DFT results

According to PBE0@PBE, InKTe$_{2}$ (space group I4/mcm) (lattice fixed to that of TlInTe$_{2}$) has a calculated band gap of 2.20 eV.

According to PBE, CsCl-type cobalt aluminide ((001) plane strained biaxially by +0.8%) has a D(E) averaged from about 0.2 eV below to about 0.2 eV above E$_{F}$ of 0.461 states/eV per atom, a ⟨v$_{F}$⟩ of 3.038 10⁵ m/s, a ħω_p (directional average) of 3.923 eV, a ħω_p,ab of 3.943 eV, a bare c-axis plasma frequency ω$_{p}$,c of 3.883 eV and a direction-averaged resistivity scaling figure of merit (ρ$_{0λ}$) of 17.35 10⁻¹⁶ Ω m².